Computed values

SrPb2B3P3O15 in C2, monoclinic by r2SCAN meta-GGA => excess enthalpy over a mechanical mixture of P3221 PbBPO5 and P3221 SrBPO5 0.096 meV atom⁻¹
Sr2PbB3P3O15 in C2, monoclinic by TM (remark: doubtful: it includes the strain energy of another functional's geometry) => excess enthalpy over a mechanical mixture of P3221 PbBPO5 and P3221 SrBPO5 0.103 meV atom⁻¹